Pd6Au4MgAl (space group #38)
functional: r2SCAN-L
remark: doubtful: it includes the strain energy of another functional's geometry
ΔH_mix relative to Pd3Au2Al (Cmmm) and Pd3Au2Mg (Cmmm): -4.515 meV atom⁻¹